Calculated properties

GGA-PBEsol predicts that BaMgBiH in P4/nmm, tetragonal has a bulk modulus B of 33 GPa. HSE06+D3(BJ) gives HfSnS₂Se₂ in Cm, monoclinic a bulk modulus B of 41 GPa. PET-OMAD-S (machine-learned potential) gives PtAlSi in F4̄3m, cubic a bulk modulus B of 146 GPa. PET-MAD-S 1.6 (machine-learned potential) predicts that Cs₄KNaAt₆ in C2/m, monoclinic (remark: doubtful: it relaxed to a cell whose proportions differ from the given one's by over 8%) has a bulk modulus B of 10 GPa. SevenNet-l3i5 (machine-learned potential) gives BaHN in I4mm a bulk modulus B of 35 GPa. r²SCAN predicts that half-Heusler ScRhTe has a bulk modulus B of 120 GPa. GGA-PBEsol gives Ga₄NAs₂Sb in I4̄2m, tetragonal a bulk modulus B of 81 GPa. GGA-PBEsol predicts that BaSr₂Pd₆Sn₃ in C2/m, monoclinic has a bulk modulus B of 61 GPa. r²SCAN predicts that NaCdGaTe₃ in Cm, monoclinic (remark: doubtful: the cell is unstable against strain in DFT) has a bulk modulus B of 30 GPa. HSE gives ScPd₂In₂ in P3̄m1, trigonal a bulk modulus B of 104 GPa. PET-OMat-S (machine-learned potential) gives MgHfFe₄ in F4̄3m, cubic a bulk modulus B of 108 GPa. SevenNet-l3i5 (machine-learned potential) predicts that Ta₂NiAl₃ in P6₃/mmc, hexagonal has a bulk modulus B of 155 GPa. SevenNet-l3i5 (machine-learned potential) gives Ca₃YSc₂Pt₆ in C2, monoclinic a bulk modulus B of 93 GPa. PET-MAD-S 1.6 (machine-learned potential) predicts that Mo₂Al₃ in P4/m, tetragonal has a bulk modulus B of 156 GPa. rVV10 gives Zr₂SnPtSe₄Te₄ in Cm, monoclinic a bulk modulus B of 31 GPa. SevenNet-l3i5 (machine-learned potential) gives CdMn2NAs in Cmcm (remark: doubtful: it relaxed to a cell whose proportions differ from the given one's by over 8%) a bulk modulus B of 57 GPa. SevenNet-0 (machine-learned potential) gives YZn₃N₃ in P6₃/mmc, hexagonal a bulk modulus B of 137 GPa. GGA-PBEsol predicts that Rb₂AuCl in R3m, rhombohedral has a bulk modulus B of 13 GPa. HSE predicts that CaPtSn2Si in I4mm has a bulk modulus B of 82 GPa. SevenNet-l3i5 (machine-learned potential) gives Ni₆In₅Sn in R32, rhombohedral a bulk modulus B of 104 GPa. GGA-PBEsol gives YSc₂InN₄ in Cmmm, orthorhombic a bulk modulus B of 191 GPa. HSE gives ordered FeSi₀.₂₅Ge₀.₇₅ in Im3̄m, cubic a bulk modulus B of 231 GPa. GGA-PBEsol predicts that Nb₄Cu in C2/m, monoclinic has a bulk modulus B of 172 GPa. GGA-PBEsol gives Ti₂NbSi₃ in P6̄m2, hexagonal a bulk modulus B of 156 GPa.